Simulation summary

GGA-PBEsol predicts that Ag3AsS4 (space group Pmn21, orthorhombic) ([100]–[010] shear strain: +6.75%) has an E_strain of 4.130 meV per atom and a τ of 0.902 GPa. MACE-MPA-0 (machine-learned potential) gives SrCuO2 (space group Cmcm, orthorhombic) (+1% uniaxial deformation along [010]) an E_strain of 0.528 meV per atom and an axial stress under uniaxial loading (tensile positive) of 1.228 GPa. EAM (force field) gives PtCo3Ni (space group R3m) (+0.75% uniaxial strain along [010]) an E_strain of 0.304 meV per atom and an axial stress under uniaxial loading (tensile positive) of 1.091 GPa. SevenNet-l3i5 (machine-learned potential) gives PbSn4Se5 (space group C2/m, monoclinic) ((001) in-plane biaxial strain of -1.2%) an E_strain of 1.925 meV per atom and an average of the two in-plane principal stresses (tension taken as positive) of -0.909 GPa. PET-OMAD-S (machine-learned potential) gives Cs4CdZnGe2 (space group C2/m, monoclinic) (+3% equibiaxial strain in (001), other strain components zero) an E_strain of 6.457 meV per atom and an average of the two in-plane principal stresses (tension taken as positive) of 0.834 GPa. CHGNet 0.3.0+D3(BJ) (machine-learned potential) gives Al2Te3 (space group I41md, tetragonal) (+3.6% uniaxial deformation along [110]) an E_strain of 0.998 meV per atom and an axial stress under uniaxial loading (tensile positive) of 0.384 GPa. HSE predicts that RhSn2 (space group Cmce, orthorhombic) (-1% uniaxial deformation along [100]) has an E_strain of 1.081 meV per atom and an axial stress under uniaxial loading (tensile positive) of -1.525 GPa. MACE-MPA-0 (machine-learned potential) gives GaAl6NAs6 (space group Cm) (-2.4% uniaxial strain along [100]) an E_strain of 2.071 meV per atom and an axial stress under uniaxial loading (tensile positive) of -1.264 GPa.